Computed values

SevenNet-l3i5 (machine-learned potential) predicts that the (110) surface plane of cubic Ir2MgSi (No. 225) (8.4 Å film) has a surface energy of 1.08 J/m2. r2SCAN meta-GGA gives C16 Zr2Ni (I4/mcm) a density of states within about 0.2 eV of the Fermi level of 0.967 states/eV per atom. revPBE+D3 gives the (100) surface of Cd2Hg2ZnS5 (Imm2) (4.1 Å film) a surface energy of 0.49 J/m2. PBE+D3(BJ) gives orthorhombic ordered Sb2Se2.5S0.5 (No. 31) a hole mass (harmonic mean over directions) of 0.982 m_e and an energy of mixing from Sb2Se3 and Sb2S3 in the Pnma structure of 3.774 meV/atom.